First-principles data

C54-TiSi2(001), restructured from the clean surface, after adsorbing 11.5 N per nm², 1.57 nm² slab cell; r2SCAN+rVV10 (remark: a rebuilt layer, which a real surface needn't reach; from a provisional projection); mean ICOHP of the intact back bonds to Si, Ti before the modification (surface Ti bonded to 1 N of the added atoms): -1.64 eV; mean ICOHP of the intact back bonds to Si, Ti after the modification (surface Ti bonded to 1 N of the added atoms): -1.55 eV